Computed values

| crystal | case | method | remark | adsorption energy, defined as E(adsorbate/surface) − E(surface) − E(free adsorbate) [eV] |
|---|---|---|---|---|
| TaCl5 adsorbed on bare monoclinic HfO2(-111) | coverage 0.76 per nm², intact | RPBE-D3//r²SCAN+rVV10 | not checked against measurements | -2.76 |
| SiF2 on the 2×1 Si(100) surface, each dimer half OH- and half H-terminated, with the OH ends all on one side of the row | molecular adsorption, coverage 0.85 nm⁻² | r²SCAN+rVV10 in VASP | not checked against measurements; at best metastable, as a reacted form is lower in r2SCAN+rVV10 | -1.05 |